First-principles data

Calculations on aqueous [La(C5H7O2)(H2O)7]²⁺ (tricapped trigonal prismatic, singlet, ligand bound by 2 carbonyl O; ligand, in any protonation state: acetylacetonate) with B3LYP-D4/C-PCM with no outer waters yield a harmonic wavenumber of the highest-frequency mode of 3845 cm-1.

Calculations on aqueous C10H13N2O8³⁻ (singlet, protonated at amine N; ligand, in any protonation state: ethylenediaminetetraacetate) with B3LYP-D4/C-PCM with no outer waters yield a harmonic wavenumber of the highest-frequency mode of 3289 cm-1.

Calculations on [Mn(NH3)2(OH)(H2O)2]⁺ dissolved in water (trigonal bipyramidal, sextet) with B3LYP-D4/C-PCM with no outer waters yield a harmonic wavenumber of the highest-frequency mode of 3836 cm-1.

Calculations on the aqueous [MoCl5(H2O)]⁻ ion (octahedral structure, 2S + 1 = 3) with B3LYP-D4/C-PCM with no outer waters yield a harmonic wavenumber of the highest-frequency mode of 3786 cm-1.

Calculations on the C4H8NO4⁺ cation in water (singlet, protonated at amine N and carboxyl O ×2; ligand, in any protonation state: L-aspartate) with B3LYP-D4/C-PCM with no outer waters yield a harmonic wavenumber of the highest-frequency mode of 3687 cm-1.

With B3LYP-D4/C-PCM with no outer waters, we obtain for aqueous [Al(NCS)(H2O)5]²⁺ (octahedral, singlet, ligand bound by 1 N; ligand, in any protonation state: thiocyanate) a harmonic wavenumber of the highest-frequency mode of 3801 cm-1.

With B3LYP-D4/C-PCM with no outer waters, we obtain for PtCl3(OH)3²⁻ (aq) (singlet with an octahedral ligand arrangement) a harmonic wavenumber of the highest-frequency mode of 3758 cm-1.

With B3LYP-D4/C-PCM with no outer waters, we obtain for VOF5²⁻ (aq) (singlet with an octahedral ligand arrangement) a harmonic wavenumber of the highest-frequency mode of 982 cm-1.